Calculated properties

- tantalum tungsten molybdenum phosphide (TaWMo$_{2}$P$_{4}$) [Pmm2], biaxially strained by +1.6% in the (001) plane, cell otherwise fixed: revPBE N(E) within ~0.2 eV of E$_{F}$ 0.393 states/eV per atom